First-principles data

BaEr$_{2}$Te$_{4}$ (Pnma, No. 62); r2SCAN+rVV10; ΔE(VB1–VB2): 0.07 eV